DFT results

At the PBE level, the (100) surface of tungsten chromium silicide WCrSi4 (C2/m) (15.3 Å thick film) (remark: doubtful: it includes the strain energy of another functional's geometry) shows a specific surface energy of 2.36 J/m².

At the PBEsol level, ordered Sc0.8In0.2N (C2/m) shows a length of lattice vector a of 10.54 Å, a lattice parameter b of 3.193 Å and a c of 7.790 Å.

According to PBEsol, a (100)-oriented orthorhombic PtSi surface (13.9 Å thick film) has a specific surface energy of 1.74 J/m².

According to HSE06, a (11-20)-oriented delafossite AgRhO2 surface (9.3 Å thick film) has a calculated Eg^dir of 1.341 eV.

According to PBE, the V(Cd)⁰ defect (site 4 of 4) in ordered Mg0.2Cd0.8S0.2Te0.8 (Cm) (vs. pure elements, 30 atoms/cell) has an E_f of 2.73 eV.

According to optB86b-vdW, ordered Zr0.5Ti0.5GeSi (C2) (remark: doubtful: it includes the strain energy of another functional's geometry) has a formation enthalpy of -0.50 eV per atom.

At the PBE0@PBE level, Bi substituting for Se in a sheet of Al2TeSe (1 in 9) (remark: doubtful) shows a calculated largest energy gap near the Fermi level of 1.403 eV.

According to PBEsol+D3, the Sn(Bi) defect in bismuth aluminum oxide BiAl3O6 (R3) (substituted fraction x = 1/4) has a net spin magnetization integrated over the cell of 1 μB and a maximum local spin moment of 0.324 μB.

At the PBE level, C substituting for N (next to 4 Ge) in SnGe5N8 (R-3m) (1 in 16) (remark: doubtful) shows a net spin magnetization integrated over the cell of 0.375 μB and a maximum local spin moment of 0.070 μB.

At the SevenNet-l3i5 (machine-learned potential) level, the hafnium titanium carbide Hf2TiC3 (P2/m) shows a formation enthalpy of -0.92 eV per atom.

At the r2SCAN level, a (001)-oriented Au surface (10.3 Å thick film) shows a N(E) within ~0.2 eV of EF of 0.252 states/eV per atom.

At the PBEsol level, a neutral N vacancy (site 4 of 6) in In2AlN3 (Cm) (24-atom cell) (remark: doubtful) shows a net spin magnetization integrated over the cell of 0.161 μB and a maximum local spin moment of 0.010 μB.

At the HSE06@PBE level, a (001)-oriented rock-salt NaH surface (16.8 Å thick film) shows an ionization energy of 4.91 eV.

At the LDA level, the V(Si)⁰ defect in C11b NbSi2 (27-atom supercell, Si-rich conditions) shows an E_f of 3.19 eV.

According to PBE, N substituting for O in rock-salt ZnO (Fm-3m) (1 in 16) has a length of lattice vector a of 4.330 Å, an avg. dopant–NN distance (6 neighbors) of 2.124 Å and a volumetric strain based on volume per atom of 0.043 %.

According to LDA, Hf2SnGeO8 (Immm) (remark: doubtful: it includes the strain energy of another functional's geometry) has an E_mix (ref. HfGeO4 and HfSnO4, both Cmmm) of 3.813 meV per atom.

At the r2SCAN level, the (11-20) surface of tantalum molybdenum nitride TaMoN2 (P3m1) (4.6 Å thick film) shows a work function φ of 3.40 eV.

According to PBEsol, Hf2CO (R-3m) has an elastic Debye temperature θD of 437.0 K.

According to PBE, the Co-Ga-Sn compound Co2GaSn (P4/mmm) has a length of lattice vector a of 3.034 Å, a c of 6.039 Å, a calculated density of 9.150 g/cm^3, a mean NN distance of 2.593 Å and a min. internuclear distance of 2.561 Å.

At the LDA level, a (11-20)-oriented 15R-ZnS surface (7.6 Å thick film) (remark: doubtful: it includes the strain energy of another functional's geometry) shows a specific surface energy of 0.63 J/m².

According to PBEsol, the Sb(Se)⁰ defect (3-fold site) in a sheet of Sb2Se3 (35-atom supercell) (remark: doubtful) has a work function φ of 5.19 eV.

At the PET-OMat-S (machine-learned potential) level, Y3C2Br (P-3m1) (remark: without LO-TO splitting) shows a top zone-centre optical mode of 514 cm⁻¹.

At the vdW-DF-C09 level, a (001)-oriented FeB-type MnB surface (Pnma) (8.1 Å thick film) shows a N(E) within ~0.2 eV of EF of 0.694 states/eV per atom, a spin polarization ratio near the Fermi energy of 31.61 % and a maximum local spin moment of 2.232 μB.

At the r2SCAN+D3(BJ) level, ordered Sn0.5Si0.5O2 (C2221) shows a formation enthalpy of -2.23 eV per atom.